Simulation summary

- Pb2S3 (#14): PBEsol average volume per atom 24.9 Å3/atom
- Pb5Si4C3 (#6), pressurized to 2 GPa: PBEsol average volume per atom 21.9 Å3/atom